DFT results

Calculations on the reaction C3H7Cl2Si* + H2O → C3H8Cl2OSi + H* at a full inhibitor layer of trichloro(propyl)silane (bound by Si(nPr)Cl3 + H* → SiC3H7Cl2* + HCl; 2.6 per nm²) on a-Si₃N₄ with an areal density of 4.3 per nm² for NH₂ and 4.3 per nm² for NH (surface cell area 1.16 nm²) with r2SCAN+rVV10 (remark: this method missed its lab check on layers' densities and losses; its edge-sharing tetrahedra may be unusually reactive; one patch of a glass that a learned potential made; the slab has a lower form) yield a ΔEr for forming the adsorbed products from the non-interacting reactants of -0.66 eV, a ΔEr for non-interacting reactants going to non-interacting products of 0.12 eV and an energy of desorption of the volatile product of 0.78 eV.

Calculations on SiCl₃I* → SiCl₂I* + Cl* on the Si-terminated Mo₃Si(110) surface with r2SCAN+rVV10//rev-vdW-DF2 (remark: not checked against measurements; an adsorbed state has a lower form, perhaps behind a barrier) yield a ΔE of reaction with adsorbates at infinite separation of -1.20 eV.